Relaxed structures from a DFT study of Mo on Si's site at the 90° Shockley partial in Si (Fd-3m)

They can include metastable forms and reference structures, such as a clean host or a free molecule. Learned potentials proposed many of the starting structures, and made any amorphous part.

The defect in the dipole's cell (MoSi575, charge -1, net moment 1 μB), relaxed in r2SCAN:
576
Lattice="18.8602 -18.9094 0.0129 21.0645 18.9094 -0.0214 0 0 15.3992" pbc="T T T"
Si 21.822 -15.348 0.014
Si 21.736 -12.991 0.012
Si 17.279 -12.212 0.009
Si 23.921 -12.16 0.015
Si 10.547 -9.878 0.008
Si 17.26 -9.845 0.01
Si 23.902 -9.818 0.015
Si 19.487 -9.056 0.012
Si 19.526 -6.695 0.016
Si 26.135 -6.698 0.015
Si 8.262 -5.883 0.006
Si 15.074 -5.901 0.006
Si 21.754 -5.902 0.017
Si 28.345 -5.939 0.05
Si 15.176 -3.533 0.008
Si 21.873 -3.545 0.016
Si 3.677 -2.756 0.012
Si 17.452 -2.76 0.012
Si 24.112 -2.758 0.009
Si 17.748 -0.41 0.02
Si 24.342 -0.404 0.014
Si 1.069 0.396 0.011
Si 19.988 0.397 0.006
Si 20.264 2.747 0.015
Si 7.338 2.792 0.001
Si 26.99 2.751 0.017
Si 13.745 2.893 0.022
Si 29.331 3.38 0.004
Si 22.513 3.545 0.016
Si 15.956 3.6 0.014
Si 29.358 5.792 0.004
Si 16.019 5.935 0.015
Si 22.62 5.905 0.01
Si 11.647 6.739 -0.01
Si 18.229 6.709 0.009
Si 24.862 6.686 0.015
Si 11.647 9.061 0.001
Si 18.251 9.055 0.006
Si 24.893 9.052 0.005
Si 13.858 9.809 0.033
Si 27.131 9.829 0.01
Si 20.458 9.851 -0.001
Si 20.422 12.207 -0.01
Si 27.105 12.205 -0.004
Si 16.022 12.944 -0.016
Si 22.63 12.998 -0.01
Si 22.533 15.357 -0.019
Si 28.409 -3.597 0.066
Si 30.612 -2.883 0.143
Si 3.338 -0.397 0.07
Si 7.627 0.429 0.069
Si 26.577 0.426 0.083
Si 13.839 12.136 0.065
Si 13.351 0.611 0.268
Si 31.038 -0.602 0.51
Si 11.135 0.616 1.258
Si 33.246 -0.594 1.594
Si 11.725 -3.427 1.806
Si 10.578 2.868 1.763
Si 16.302 -16.153 1.917
Si 18.507 -15.351 1.93
Si 18.414 -12.994 1.93
Si 25.023 -12.958 1.925
Si 13.888 -12.264 1.927
Si 20.623 -12.201 1.934
Si 13.892 -9.87 1.924
Si 20.598 -9.844 1.935
Si 27.19 -9.818 1.916
Si 16.132 -9.068 1.937
Si 29.409 -9.098 1.938
Si 9.433 -9.047 1.935
Si 22.806 -9.043 1.94
Si 16.172 -6.691 1.942
Si 22.839 -6.692 1.943
Si 9.438 -6.64 1.925
Si 18.42 -5.911 1.943
Si 25.054 -5.91 1.94
Si 11.691 -5.827 1.867
Si 25.147 -3.558 1.947
Si 4.834 -3.532 1.94
Si 18.53 -3.547 1.948
Si 33.735 -2.872 1.902
Si 20.783 -2.754 1.942
Si 14.064 -2.704 1.912
Si 23.263 0.404 1.934
Si 37.655 0.393 1.854
Si 16.971 2.749 1.943
Si 4.071 2.762 1.928
Si 23.607 2.752 1.943
Si 32.716 3.37 1.906
Si 19.197 3.543 1.943
Si 6.223 3.609 1.904
Si 12.712 3.728 1.928
Si 32.712 5.787 1.906
Si 19.301 5.899 1.935
Si 25.979 5.893 1.943
Si 12.736 6.036 1.939
Si 28.253 6.616 1.947
Si 14.954 6.728 1.942
Si 21.524 6.699 1.935
Si 8.342 6.769 1.868
Si 28.27 9.02 1.93
Si 21.558 9.059 1.927
Si 17.156 9.846 1.929
Si 23.782 9.851 1.927
Si 17.119 12.191 1.92
Si 23.756 12.215 1.919
Si 19.309 12.993 1.914
Si 25.981 13.01 1.92
Si 19.208 15.345 1.897
Si 21.392 16.147 1.902
Si 21.044 18.502 1.892
Si 29.409 -6.78 1.953
Si 31.603 -6.02 2.02
Si 27.36 -2.789 1.981
Si 7.059 -2.704 1.952
Si 14.534 -0.375 2.015
Si 21.015 -0.399 1.951
Si 27.583 -0.43 1.983
Si 4.472 0.415 1.991
Si 16.754 0.396 1.969
Si 30.369 2.623 2.009
Si 25.892 3.528 1.96
Si 14.961 9.053 1.951
Si 31.58 -3.698 2.076
Si 6.787 -0.338 2.103
Si 29.804 0.309 2.276
Si 11.237 -0.342 3.467
Si 34.23 0.329 3.608
Si 36.546 -0.415 3.746
Si 9.466 3.685 3.698
Si 15.059 -13.017 3.847
Si 26.092 -9.068 3.848
Si 12.778 -9.035 3.842
Si 12.797 -6.635 3.823
Si 34.811 -3.6 3.85
Si 10.664 -2.65 3.754
Si 1.077 0.402 3.817
Si 33.976 2.695 3.803
Si 13.686 2.781 3.835
Si 36.199 3.525 3.817
Si 9.45 6.01 3.77
Si 31.607 6.628 3.843
Si 18.242 9.035 3.849
Si 27.154 9.858 3.848
Si 20.415 12.197 3.839
Si 27.149 12.252 3.84
Si 16.02 12.964 3.85
Si 22.621 12.991 3.839
Si 22.519 15.348 3.827
Si 18.105 16.15 3.818
Si 19.636 -16.146 3.855
Si 21.824 -15.343 3.863
Si 21.73 -12.992 3.86
Si 17.283 -12.218 3.855
Si 23.923 -12.194 3.859
Si 10.549 -9.876 3.856
Si 17.263 -9.852 3.857
Si 23.892 -9.85 3.862
Si 19.489 -9.062 3.861
Si 19.527 -6.702 3.863
Si 26.099 -6.74 3.864
Si 28.313 -6.039 3.872
Si 15.06 -5.873 3.866
Si 21.752 -5.905 3.867
Si 8.326 -5.804 3.859
Si 28.335 -3.732 3.885
Si 15.136 -3.496 3.874
Si 21.858 -3.549 3.868
Si 8.312 -3.388 3.85
Si 3.655 -2.763 3.854
Si 24.084 -2.757 3.87
Si 17.432 -2.747 3.876
Si 3.317 -0.404 3.854
Si 17.716 -0.396 3.94
Si 24.29 -0.402 3.867
Si 13.435 0.424 3.908
Si 19.978 0.398 3.906
Si 26.506 0.378 3.863
Si 20.269 2.749 3.871
Si 26.983 2.707 3.899
Si 7.292 2.895 3.857
Si 15.906 3.544 3.864
Si 22.518 3.548 3.869
Si 29.355 5.814 3.905
Si 15.999 5.893 3.863
Si 22.628 5.911 3.859
Si 18.212 6.684 3.858
Si 24.872 6.698 3.863
Si 11.643 6.773 3.861
Si 11.642 9.093 3.871
Si 24.91 9.071 3.852
Si 13.863 9.809 3.88
Si 20.448 9.84 3.851
Si 13.848 12.131 3.906
Si 30.474 -2.881 4.011
Si 29.324 3.414 3.962
Si 7.699 0.604 4.12
Si 29.914 -0.627 4.495
Si 9.904 0.607 5.124
Si 27.724 -0.609 5.575
Si 10.443 2.851 5.631
Si 11.715 -3.435 5.74
Si 33.429 -0.424 5.659
Si 37.684 0.395 5.671
Si 8.356 6.752 5.72
Si 19.219 15.348 5.744
Si 21.09 18.512 5.722
Si 16.293 -16.155 5.768
Si 18.501 -15.358 5.781
Si 18.411 -12.998 5.784
Si 25.021 -12.942 5.799
Si 13.939 -12.21 5.774
Si 20.62 -12.208 5.787
Si 20.591 -9.851 5.789
Si 13.918 -9.833 5.766
Si 27.198 -9.824 5.77
Si 22.799 -9.057 5.787
Si 29.403 -9.058 5.806
Si 9.432 -9.048 5.783
Si 16.154 -9.049 5.781
Si 16.188 -6.682 5.781
Si 22.826 -6.71 5.793
Si 29.403 -6.734 5.822
Si 9.437 -6.647 5.781
Si 31.613 -6.005 5.837
Si 18.434 -5.906 5.789
Si 25.037 -5.938 5.791
Si 11.686 -5.833 5.762
Si 25.105 -3.602 5.8
Si 4.817 -3.548 5.772
Si 18.545 -3.548 5.792
Si 27.314 -2.89 5.793
Si 20.796 -2.751 5.799
Si 33.712 -2.789 5.759
Si 7.027 -2.706 5.766
Si 14.026 -2.698 5.824
Si 21.069 -0.4 5.815
Si 4.304 0.408 5.81
Si 23.305 0.406 5.812
Si 16.957 2.744 5.795
Si 4.072 2.774 5.777
Si 23.605 2.756 5.798
Si 19.19 3.538 5.792
Si 25.881 3.527 5.808
Si 32.856 3.503 5.766
Si 6.23 3.632 5.8
Si 12.657 3.584 5.761
Si 12.702 5.93 5.772
Si 19.297 5.898 5.785
Si 25.975 5.895 5.792
Si 32.783 5.877 5.763
Si 14.92 6.683 5.786
Si 21.523 6.693 5.784
Si 28.233 6.663 5.803
Si 14.946 9.018 5.794
Si 28.26 9.049 5.781
Si 21.557 9.054 5.775
Si 17.149 9.815 5.772
Si 23.78 9.845 5.775
Si 17.126 12.158 5.758
Si 23.749 12.209 5.764
Si 19.309 12.99 5.761
Si 25.973 12.997 5.763
Si 21.405 16.151 5.751
Si 31.59 -3.681 5.882
Si 6.517 -0.372 5.877
Si 16.592 0.403 5.866
Si 30.634 2.673 5.867
Si 14.269 -0.336 5.957
Si 31.25 0.365 6.113
Si 9.81 -0.372 7.31
Si 10.411 -2.68 7.596
Si 36.721 -0.409 7.634
Si 26.802 0.324 7.601
Si 34.514 0.371 7.562
Si 9.462 3.678 7.591
Si 9.441 6.001 7.647
Si 19.632 -16.148 7.709
Si 21.822 -15.347 7.715
Si 15.071 -12.997 7.706
Si 21.737 -12.988 7.713
Si 17.292 -12.202 7.711
Si 23.922 -12.157 7.716
Si 10.553 -9.865 7.71
Si 17.267 -9.836 7.712
Si 23.905 -9.814 7.715
Si 12.789 -9.052 7.694
Si 19.494 -9.05 7.715
Si 26.112 -9.028 7.696
Si 12.821 -6.667 7.674
Si 19.532 -6.69 7.72
Si 26.141 -6.687 7.716
Si 8.262 -5.882 7.705
Si 15.078 -5.896 7.708
Si 21.761 -5.898 7.722
Si 28.351 -5.911 7.746
Si 28.415 -3.564 7.749
Si 34.827 -3.636 7.652
Si 8.186 -3.508 7.695
Si 15.179 -3.53 7.711
Si 21.875 -3.54 7.728
Si 3.678 -2.754 7.712
Si 17.456 -2.757 7.718
Si 24.113 -2.747 7.728
Si 17.755 -0.408 7.732
Si 24.475 -0.408 7.673
Si 1.065 0.397 7.717
Si 19.999 0.396 7.727
Si 20.267 2.748 7.72
Si 27.043 2.692 7.692
Si 34.013 2.707 7.696
Si 7.336 2.793 7.701
Si 13.743 2.893 7.723
Si 29.351 3.429 7.739
Si 22.516 3.544 7.723
Si 36.221 3.546 7.688
Si 15.954 3.6 7.715
Si 29.367 5.827 7.711
Si 16.018 5.934 7.714
Si 22.621 5.904 7.712
Si 31.613 6.644 7.69
Si 11.644 6.748 7.693
Si 18.227 6.711 7.708
Si 24.864 6.687 7.713
Si 11.644 9.074 7.705
Si 18.25 9.057 7.703
Si 24.894 9.053 7.703
Si 13.861 9.805 7.715
Si 27.13 9.833 7.707
Si 20.457 9.853 7.698
Si 13.846 12.13 7.734
Si 20.422 12.209 7.689
Si 27.104 12.208 7.694
Si 16.031 12.938 7.674
Si 22.63 13.002 7.69
Si 22.533 15.36 7.683
Si 18.116 16.137 7.666
Si 30.63 -2.852 7.841
Si 3.336 -0.396 7.772
Si 7.622 0.429 7.767
Si 13.347 0.61 7.97
Si 31.14 -0.59 8.286
Si 11.131 0.616 8.958
Si 33.331 -0.619 9.308
Si 11.724 -3.424 9.506
Si 10.576 2.868 9.463
Si 16.312 -16.15 9.631
Si 18.514 -15.347 9.636
Si 18.42 -12.989 9.635
Si 25.025 -12.953 9.626
Si 13.901 -12.248 9.63
Si 20.629 -12.194 9.637
Si 13.901 -9.858 9.626
Si 20.606 -9.837 9.637
Si 27.193 -9.81 9.617
Si 16.14 -9.058 9.639
Si 29.405 -9.072 9.645
Si 9.434 -9.041 9.637
Si 22.816 -9.03 9.642
Si 16.179 -6.683 9.644
Si 22.859 -6.677 9.646
Si 9.438 -6.637 9.626
Si 18.427 -5.904 9.646
Si 25.079 -5.884 9.644
Si 11.691 -5.824 9.568
Si 4.833 -3.532 9.642
Si 33.771 -2.905 9.588
Si 14.063 -2.702 9.613
Si 21.087 -0.396 9.646
Si 23.375 0.39 9.615
Si 37.681 0.397 9.602
Si 23.636 2.745 9.635
Si 4.072 2.764 9.63
Si 16.97 2.752 9.644
Si 32.743 3.403 9.616
Si 19.196 3.547 9.643
Si 25.923 3.503 9.63
Si 6.223 3.612 9.605
Si 12.71 3.73 9.627
Si 32.731 5.811 9.611
Si 19.3 5.902 9.634
Si 25.991 5.877 9.625
Si 12.735 6.037 9.637
Si 28.254 6.635 9.648
Si 14.953 6.732 9.638
Si 21.524 6.7 9.634
Si 8.343 6.775 9.569
Si 28.269 9.032 9.629
Si 14.96 9.057 9.644
Si 21.557 9.06 9.627
Si 17.157 9.846 9.627
Si 23.782 9.851 9.626
Si 17.12 12.188 9.618
Si 23.755 12.216 9.619
Si 19.31 12.991 9.615
Si 25.98 13.011 9.621
Si 19.208 15.342 9.601
Si 21.393 16.147 9.606
Si 21.061 18.505 9.616
Si 29.411 -6.745 9.661
Si 31.625 -6.051 9.691
Si 31.622 -3.745 9.741
Si 18.539 -3.54 9.653
Si 25.188 -3.528 9.658
Si 7.057 -2.704 9.652
Si 20.795 -2.746 9.65
Si 27.416 -2.745 9.683
Si 14.532 -0.374 9.715
Si 27.721 -0.352 9.65
Si 4.47 0.416 9.693
Si 16.751 0.399 9.672
Si 30.417 2.656 9.713
Si 6.785 -0.338 9.803
Si 29.939 0.358 10.007
Si 11.234 -0.342 11.166
Si 34.179 0.296 11.361
Si 9.466 3.685 11.398
Si 12.779 -9.033 11.543
Si 26.111 -9.038 11.55
Si 12.798 -6.633 11.524
Si 10.662 -2.649 11.454
Si 36.517 -0.424 11.467
Si 1.089 0.406 11.535
Si 33.963 2.673 11.515
Si 13.686 2.782 11.533
Si 36.187 3.516 11.524
Si 9.45 6.01 11.469
Si 31.607 6.635 11.543
Si 24.878 6.689 11.549
Si 24.912 9.064 11.545
Si 27.154 9.859 11.55
Si 20.413 12.197 11.542
Si 27.148 12.252 11.541
Si 22.62 12.989 11.541
Si 22.515 15.345 11.531
Si 18.1 16.145 11.523
Si 19.642 -16.143 11.56
Si 21.829 -15.337 11.566
Si 15.053 -13.024 11.551
Si 21.738 -12.983 11.562
Si 17.279 -12.22 11.558
Si 23.932 -12.179 11.561
Si 10.552 -9.872 11.557
Si 17.264 -9.853 11.558
Si 23.909 -9.83 11.563
Si 19.492 -9.06 11.562
Si 19.536 -6.699 11.564
Si 26.135 -6.699 11.569
Si 28.353 -5.966 11.602
Si 15.06 -5.871 11.566
Si 21.763 -5.897 11.568
Si 8.325 -5.803 11.56
Si 28.447 -3.636 11.577
Si 34.812 -3.619 11.558
Si 15.136 -3.494 11.574
Si 21.881 -3.542 11.571
Si 8.312 -3.388 11.551
Si 3.652 -2.764 11.557
Si 17.432 -2.745 11.575
Si 24.112 -2.746 11.573
Si 3.324 -0.404 11.563
Si 17.73 -0.395 11.63
Si 24.402 -0.404 11.567
Si 13.432 0.425 11.606
Si 20.001 0.397 11.585
Si 26.647 0.413 11.597
Si 20.278 2.749 11.564
Si 27.018 2.741 11.584
Si 7.292 2.895 11.556
Si 15.904 3.55 11.564
Si 22.529 3.543 11.555
Si 29.359 5.828 11.598
Si 15.996 5.901 11.563
Si 22.632 5.907 11.553
Si 18.21 6.688 11.557
Si 11.643 6.775 11.558
Si 18.239 9.039 11.55
Si 11.642 9.095 11.567
Si 13.864 9.805 11.577
Si 20.447 9.84 11.551
Si 13.852 12.123 11.601
Si 16.024 12.951 11.553
Si 30.678 -2.849 11.685
Si 29.338 3.441 11.655
Si 7.701 0.604 11.82
Mo 29.049 -1.06 11.876
Si 9.905 0.608 12.824
Si 33.155 -0.482 13.324
Si 10.444 2.852 13.33
Si 11.715 -3.435 13.439
Si 37.665 0.386 13.378
Si 8.356 6.751 13.419
Si 21.079 18.509 13.428
Si 16.287 -16.161 13.47
Si 18.496 -15.359 13.482
Si 18.41 -12.999 13.484
Si 25.023 -12.942 13.498
Si 13.909 -12.24 13.473
Si 20.621 -12.204 13.487
Si 13.904 -9.855 13.464
Si 20.597 -9.846 13.488
Si 27.198 -9.825 13.468
Si 16.142 -9.061 13.479
Si 29.403 -9.065 13.503
Si 9.432 -9.049 13.483
Si 22.808 -9.044 13.486
Si 16.183 -6.691 13.479
Si 22.845 -6.693 13.492
Si 29.412 -6.744 13.532
Si 9.437 -6.647 13.481
Si 31.623 -6.041 13.548
Si 18.43 -5.911 13.485
Si 25.061 -5.905 13.492
Si 11.685 -5.833 13.462
Si 18.544 -3.551 13.487
Si 25.182 -3.561 13.482
Si 4.818 -3.55 13.473
Si 20.796 -2.751 13.49
Si 27.408 -2.787 13.524
Si 33.707 -2.801 13.463
Si 7.027 -2.707 13.466
Si 14.024 -2.697 13.522
Si 21.078 -0.4 13.496
Si 30.751 0.067 13.519
Si 4.312 0.409 13.513
Si 23.32 0.408 13.478
Si 30.559 2.513 13.518
Si 16.958 2.746 13.491
Si 4.075 2.774 13.478
Si 23.608 2.758 13.49
Si 32.779 3.43 13.46
Si 19.192 3.538 13.485
Si 25.879 3.541 13.488
Si 6.232 3.632 13.5
Si 12.658 3.583 13.459
Si 32.748 5.824 13.459
Si 12.704 5.929 13.468
Si 19.298 5.898 13.482
Si 25.974 5.904 13.487
Si 14.919 6.689 13.489
Si 21.526 6.69 13.479
Si 28.234 6.661 13.501
Si 14.942 9.027 13.501
Si 28.261 9.047 13.483
Si 21.557 9.051 13.474
Si 17.147 9.816 13.477
Si 23.782 9.838 13.472
Si 17.121 12.157 13.468
Si 23.751 12.203 13.463
Si 19.305 12.989 13.464
Si 25.973 12.995 13.464
Si 19.208 15.346 13.451
Si 21.396 16.148 13.455
Si 31.61 -3.734 13.596
Si 6.523 -0.373 13.579
Si 27.61 -0.438 13.625
Si 16.594 0.404 13.553
Si 14.27 -0.335 13.652
Si 9.813 -0.373 15.011
Si 34.375 0.333 15.183
Si 10.412 -2.681 15.296
Si 36.627 -0.416 15.302
Si 9.463 3.676 15.29
Si 9.442 6 15.346
Si 19.633 -16.15 15.406
Si 15.055 -13.014 15.4
Si 12.782 -9.062 15.391
Si 26.108 -9.037 15.394
Si 12.817 -6.674 15.372
Si 34.805 -3.629 15.37
Si 8.187 -3.509 15.394
Si 33.976 2.678 15.374
Si 36.191 3.529 15.381
Si 31.598 6.624 15.384
Si 18.096 16.138 15.371
